When RuCo11 (space group Pmm2) (-3% isotropic strain within the (001) plane) is calculated with PW91, the magnetic moment is 1.33 μB/atom.

We ran GGA-PBE on LaCo2P2 (space group I4/mmm) (constrained to the LaCo2B2 lattice) and found that its magnetic moment is 0.09 μB/atom. In experiments on unstrained LaCo2P2 (tetragonal, I4/mmm), the saturation moment per atom is 0.156 μB (magnetic measurement).

When olivine lithium manganese(II) phosphate is calculated with r²SCAN (remark: not the ground state), the magnetic moment is 0.71 μB/atom.

When LaCoO2Te (space group Pmm2) is calculated with LDA+U, the magnetic moment is 0.56 μB/atom.

When Mn (elemental manganese) (space group Im-3m) is calculated with GGA-PBE (remark: not the ground state), the magnetic moment is 0.91 μB/atom.

When MnCuAlSn (space group P4mm) is calculated with r²SCAN, the magnetic moment is 0.00 μB/atom.

When FeTaO4 (iron orthotantalate) (space group Cmmm) is calculated with LAK (remark: not the ground state), the magnetic moment is 0.83 μB/atom.

When a sheet of VMoO5 (+1% uniaxial strain in its plane, at right angles to a shortest lattice vector) is calculated with r²SCAN (remark: doubtful), the magnetic moment is 0.14 μB/atom.